DFT results

Y2Ga2AlInN6 [P1], P1 order with 57% unlike pairs / HSE06+D3(BJ)-ATM (remark: doubtful: it includes the strain energy of another functional's geometry) / configurational energy relative to the ordered P1 structure containing 71% unlike pairs: 0.534 meV per atom